Formula & System & Theory & ⁶⁹Ga quadrupolar coupling constant CQ [MHz] & Asymmetry of the EFG tensor & net spin within the atom's Voronoi cell [electrons] \\
\hline
GaN & manganese substitutional on gallium, charge +2, spin 1, about C3v symmetry, nucleus: Ga with 4 N at 1.94 to 1.95 Å, 5.51 Å from the atom with the most spin, mean of 3 alike & HSE06 hybrid DFT & -2.72 & 0.48 & 0.000 \\